Simulation summary

[r2SCAN+rVV10] CdGeIn₂O₅ (P3m1, no. 156) (remark: doubtful: two programs disagree under rev-vdW-DF2): lattice constant c = 12.35 Å
[DFT (PBEsol)] CoAg2Al2 (R3m), no spin (remark: doubtful): lattice constant c = 32.21 Å
[r2SCAN meta-GGA] Sr₄WSnO₈ (P4/mmm, no. 123), +1.5% strain applied along the [100] axis: lattice constant c = 12.76 Å, density = 6.330 g/cm³, mean distance to the nearest neighbour = 2.142 Å, shortest distance from W to its first shell of neighbours = 1.987 Å, longest distance from W to its first shell of neighbours = 2.084 Å, mean transverse strain = -0.310 %
[HSE06 hybrid DFT] KYIn₂Cl₆ (R3, no. 146) (remark: doubtful: two programs disagree under PBEsol): lattice constant c = 19.56 Å